Calculated properties

According to r2SCAN, an ordered alloy with beryllium at a site fraction x = 1/8 on the gallium sublattice of GaN [P6_3mc] (wurtzite, charge-neutral Ga7BeN8 supercell, space group P3m1, uniaxial tension along [0001], other stress components relaxed) has a transverse strain ε⊥ orthogonal to [2-1-10] and the load under an applied tensile strain of 9.7% of -1.4 %, a transverse strain ε⊥ orthogonal to [2-1-10] and the load under an applied tensile strain of 10% of -1.1 % and a transverse strain ε⊥ orthogonal to [2-1-10] and the load under an applied tensile strain of 12.5% of -1.1 %. At the r2SCAN level, RuAl [Pm-3m] (relaxed [100] tensile loading at a fixed hydrostatic pressure of −2 GPa, stress and strain measured from equilibrium at that pressure) shows a transverse strain ε⊥ orthogonal to [010] and the load under an applied tensile strain of 1% of -0.3 %, a transverse strain ε⊥ orthogonal to [010] and the load under an applied tensile strain of 2.5% of -0.8 %, a transverse strain ε⊥ orthogonal to [010] and the load under an applied tensile strain of 5% of -1.5 %, a transverse strain ε⊥ orthogonal to [010] and the load under an applied tensile strain of 7.5% of -2.1 %, a transverse strain ε⊥ orthogonal to [010] and the load under an applied tensile strain of 10% of -2.8 % and a transverse strain ε⊥ orthogonal to [010] and the load under an applied tensile strain of 12.5% of -3.3 %.